Computed values

RPBE//rev-vdW-DF2 run on CH3OH* → CH2OH* + H* on Cp-precovered Ir(111) (1.9 Cp/nm²), surface cell area 1.61 nm² (remark: the layer has a lower arrangement that the search missed) finished: activation energy (E_a) relative to the adsorbed reactant state = 1.01 eV, transition-state energy relative to the separately adsorbed products = 0.77 eV
optB88-vdW//rev-vdW-DF2 run on reaction Al(C2H5)2(EtCp)* → Al(C2H5)2* + (EtCp)* on Al/Co-terminated CoAl(110) (remark: the same calculation in rev-vdW-DF2 missed its lab check; an adsorbate's ring lies on the surface, and has nearly left its metal) finished: activation energy (E_a) relative to the adsorbed reactant state = 0.54 eV
optB88-vdW//rev-vdW-DF2 run on reaction Al(CH3CH(CH2)CH3)2(CH3)* → Al(CH3CH(CH2)CH3)2* + CH3* on Al-terminated D023-ZrAl3(110) (remark: the same calculation in rev-vdW-DF2 missed its lab check) finished: activation energy (E_a) relative to the adsorbed reactant state = 0.02 eV, apparent activation energy relative to the gas-phase reactant = -1.44 eV
rev-vdW-DF2 run on dissociation of adsorbed N2O into adsorbed N2 and O on Pt(111) (remark: this method missed its lab check) finished: activation energy (E_a) relative to the adsorbed reactant state = 0.43 eV, apparent activation energy relative to the gas-phase reactant = 0.23 eV
RPBE//rev-vdW-DF2 run on the reaction HCHO* → CH2* + O* on Ru(0001) precovered with 1.3 PhEt per nm², 1.59 nm² cell, PhEt: ethylbenzene finished: activation energy (E_a) relative to the adsorbed reactant state = 0.87 eV, transition-state energy relative to the separately adsorbed products = 1.94 eV
RPBE//rev-vdW-DF2 run on reaction Ni(CH2CHCH2)(Cp)* → Ni(Cp)* + CH2CHCH2* on Al-terminated Ni2Al3(10-11) finished: activation energy (E_a) relative to the adsorbed reactant state = 0.65 eV, apparent activation energy relative to the gas-phase reactant = 0.28 eV
rev-vdW-DF2 run on reaction AlH(CH3)2* → AlH(CH3)* + CH3* on Al/Ni-terminated NiAl(110) precovered with 3.7 (Cp) per nm², surface cell area 1.64 nm² (remark: this method missed its lab check on clean surfaces' barriers; the layer rearranges into a higher form than its reference, and a lower one may exist; the barrier may be far too high, as the path may not begin at the reactant's lowest pose) finished: activation energy (E_a) relative to the adsorbed reactant state = 0.55 eV
optB88-vdW//rev-vdW-DF2 run on Cl abstraction from adsorbed SiClOC(CH3)(CHC(CH3)(O)), giving SiOC(CH3)(CHC(CH3)(O))* + Cl*, on Co/Si-terminated CoSi2(110) (remark: the same calculation in rev-vdW-DF2 missed its lab check) finished: activation energy (E_a) relative to the adsorbed reactant state = 0.79 eV
RPBE//rev-vdW-DF2 run on reaction Hf(CH3NCH2)(N(CH3)2)3* → Hf(N(CH3)2)3* + CH3NCH2* on Si-terminated HfSi(210) (axes b < c < a) finished: activation energy (E_a) relative to the adsorbed reactant state = 0.62 eV
RPBE//rev-vdW-DF2 run on elementary step CHNH2* → CHNH* + H* on the Al/Cu-terminated θ-CuAl2(101) surface finished: activation energy (E_a) relative to the adsorbed reactant state = 1.09 eV
optB88-vdW//rev-vdW-DF2 run on the reaction SiH3N(CH3)2* → SiH2N(CH3)2* + H* on Ni-terminated δ-Ni2Si(100) (axes b < a < c) precovered with 5.7 CO per nm², 1.05 nm² cell (remark: the same calculation in rev-vdW-DF2 missed its lab check on clean surfaces' barriers; the layer rearranges into a higher form than its reference, and a lower one may exist; an adsorbed state may be short-lived; it may split as it lands) finished: activation energy (E_a) relative to the adsorbed reactant state = 0.05 eV
RPBE//rev-vdW-DF2 run on the reaction CH2CHCH* → CH2CCH* + H* on Rh(100) finished: activation energy (E_a) relative to the adsorbed reactant state = 0.26 eV
optB88-vdW//rev-vdW-DF2 run on the reaction TaNI3* → TaNI2* + I* on N-terminated ε-TaN(10-11) (remark: the same calculation in rev-vdW-DF2 missed its lab check; the saddle has no imaginary mode on a rigid slab) finished: activation energy (E_a) relative to the adsorbed reactant state = 0.00 eV
r2SCAN+rVV10//rev-vdW-DF2 run on AlCl3* decomposition to AlCl2* + Cl* over Al/Rh-terminated RhAl(110) with 15.8 atoms/nm² of predeposited rhodium, surface cell area 1.01 nm² (remark: the same calculation in rev-vdW-DF2 missed its lab check on clean surfaces' barriers; an adsorbed state may be short-lived) finished: activation energy (E_a) relative to the adsorbed reactant state = 0.13 eV
rev-vdW-DF2 run on reaction Ru(tmm)(CO)3* → Ru(CO)3* + tmm* on Al-terminated RuAl(100) precovered with 5.0 C2H5 per nm², 1.61 nm² cell, tmm: trimethylenemethane (remark: this method missed its lab check on clean surfaces' barriers; DFT didn't follow the whole path) finished: activation energy (E_a) relative to the adsorbed reactant state = 1.71 eV, apparent activation energy relative to the gas-phase reactant = 1.35 eV
optB88-vdW//rev-vdW-DF2 run on the reaction ScCp3* → Sc(cyclo[CCHCHCHCH])Cp2* + H* on Al/Sc-terminated Al3Sc(111) precovered with 3.4 C2H5 per nm², 2.03 nm² cell (remark: the same calculation in rev-vdW-DF2 missed its lab check on clean surfaces' barriers; the layer rearranges into a higher form than its reference, and a lower one may exist; the surface itself rearranges) finished: activation energy (E_a) relative to the adsorbed reactant state = 1.02 eV
r2SCAN+rVV10//rev-vdW-DF2 run on reaction NiCp2* → Ni(Cp)* + (Cp)* on Ni/Si-terminated NiSi(111) precovered with 5.2 Cl per nm², surface cell area 1.54 nm² (remark: the same calculation in rev-vdW-DF2 missed its lab check on clean surfaces' barriers; the layer rearranges into a higher form than its reference, and a lower one may exist; the search may have missed a lower arrangement of the layer; DFT didn't follow the whole path) finished: activation energy (E_a) relative to the adsorbed reactant state = 1.60 eV
r2SCAN+rVV10//rev-vdW-DF2 run on dissociation of Mo(NH3)(CO)5* into Mo(CO)5* and NH3* on Mo/N-terminated β-Mo2N(001) (remark: the same calculation in rev-vdW-DF2 missed its lab check; only an estimate, as no saddle converged; further bonds break past the saddle) finished: activation energy (E_a) relative to the adsorbed reactant state = 1.10 eV
RPBE//rev-vdW-DF2 run on Al(CH3)3* → Al(CH3)2* + CH3* on I-precovered, Al-terminated Al3Ti(110) (6.4 I/nm²), surface cell area 1.4 nm² (remark: the layer has a lower arrangement that the search missed; the layer rearranges into a higher form than its reference, and a lower one may exist; the reactant is unbound in this method, so this means little) finished: activation energy (E_a) relative to the adsorbed reactant state = 1.40 eV
r2SCAN+rVV10//rev-vdW-DF2 run on SiHCl3(ads) → SiHCl2(ads) + Cl(ads) on TaSi2(10-12) (Si termination, F precoverage 15.7 nm⁻²), surface cell area 1.53 nm² (remark: the same calculation in rev-vdW-DF2 missed its lab check on clean surfaces' barriers; the surface itself rearranges; the layer rearranges into a lower form than its reference; the layer has a lower arrangement that the search missed; counts from the reactant's rearranged layer; the top may be too high, as its layer is in a higher form than the reactant's; the search may have missed a lower arrangement of the layer; may include a further rebuilding of the surface; further bonds break past the saddle) finished: activation energy (E_a) relative to the adsorbed reactant state = 3.15 eV
r2SCAN+rVV10//rev-vdW-DF2 run on the reaction SiBr3CH3* → SiBr3* + CH3* on Si/Ti-terminated C54-TiSi2(131) (axes a < b < c) (remark: the same calculation in rev-vdW-DF2 missed its lab check; only an estimate, as no saddle converged; further bonds break past the saddle) finished: activation energy (E_a) relative to the adsorbed reactant state = 0.89 eV, apparent activation energy relative to the gas-phase reactant = -0.30 eV
optB88-vdW//rev-vdW-DF2 run on cleavage of SiH2I2* into SiHI2* + H* on a NbSi2(10-12) slab terminated by Si and pre-covered by 3.9 N(CH3)2 per nm², surface cell area 1.53 nm² (remark: the same calculation in rev-vdW-DF2 missed its lab check on clean surfaces' barriers; an adsorbed state may be short-lived; it may split as it lands; the surface itself rearranges; the layer rearranges into a higher form than its reference, and a lower one may exist; only an estimate, as no saddle converged) finished: activation energy (E_a) relative to the adsorbed reactant state = 0.70 eV
rev-vdW-DF2 run on CH3OH* dissociation to CH2OH* + H* on CH2CHCHCH2/Mo(110) with 1.8 CH2CHCHCH2 species/nm², surface cell area 1.12 nm² (remark: this method missed its lab check on clean surfaces' barriers; the layer has a lower arrangement that the search missed) finished: activation energy (E_a) relative to the adsorbed reactant state = 0.76 eV, transition-state energy relative to the separately adsorbed products = 1.50 eV, coverage-induced shift of the transition-state energy from its clean-surface value, both relative to the gas phase = 0.19 eV
optB88-vdW//rev-vdW-DF2 run on the reaction SiHOCH(CH3)2* → SiOCH(CH3)2* + H* on Si/Ti-terminated Ti5Si3(0001) (remark: the same calculation in rev-vdW-DF2 missed its lab check; the program warned about an electronic state; the barrier may be too low, as DFT didn't follow the whole path) finished: activation energy (E_a) relative to the adsorbed reactant state = 0.73 eV
rev-vdW-DF2 run on decomposition of MoO2Br2* to MoOBr2* + O* over silicon-terminated tetragonal MoSi2(112) with preadsorbed hydrogen (7.3 atoms/nm²), surface cell area 1.24 nm² (remark: this method missed its lab check on clean surfaces' barriers; the surface itself rearranges; the layer rearranges into a higher form than its reference, and a lower one may exist) finished: activation energy (E_a) relative to the adsorbed reactant state = 0.68 eV, apparent activation energy relative to the gas-phase reactant = -2.23 eV, coverage-induced shift of the transition-state energy from its clean-surface value, both relative to the gas phase = 0.53 eV
RPBE//rev-vdW-DF2 run on HfCl* → Hf* + Cl* on HfN(100) (Hf/N termination) finished: activation energy (E_a) relative to the adsorbed reactant state = 0.80 eV
RPBE//rev-vdW-DF2 run on reaction Si(CH3)(N(CH3)2)* → N(CH3)2* + SiCH3* on W(110) finished: activation energy (E_a) relative to the adsorbed reactant state = 0.77 eV